DFT results

With r2SCAN, we obtain for orthorhombic Sr3Pd2Sb3 in Cmcm a bulk modulus K of 57 GPa.
Calculations on interstitial La in LaSeS in P21/c with the study of a defect (r²SCAN, against HSE06's band edges) yield a ΔE_f of the defect at midgap under optimal growth conditions for its formation of 6.99 eV and an interstitial E_f at E_F = E_g/2 (elemental chemical potential) of 1.43 eV.
With r²SCAN+rVV10, we obtain for monoclinic InS2 in C2/m a magnetization M of 0.0 μB/atom.
Calculations on KCr3O8 in C2/m with HSE06 yield a calculated bandgap of 3.2 eV.